Simulation summary

CdI2-type SnSe2, biaxially strained by +2% in the (0001) plane, cell otherwise fixed
functional: PBE+D3(BJ)
energy difference ΔE with respect to the unstrained lattice: 7.571 meV atom⁻¹
mean in-plane stress (negative in compression): 2.416 GPa

Ni6CoMn in No. 123, [001] axis strained uniaxially by +1.5%
functional: PET-OMat-S (machine-learned potential)
energy difference ΔE with respect to the unstrained lattice: 1.154 meV atom⁻¹
longitudinal stress in uniaxial tension (+) or compression (−): 2.281 GPa